Calculated properties

Crystal & Space group & Functional & Remark & ΔE$_{mix}$ vs. Pbam Cs$_{2}$PdTe$_{2}$ and Pbam Cs$_{2}$PdSe$_{2}$ [meV atom⁻¹] \\
\hline
orthorhombic Cs$_{2}$PdTeSe & Pmc2$_{1}$, no. 26 & HISS & doubtful: the cell and its end members may not have kept one structure & 8.306 \\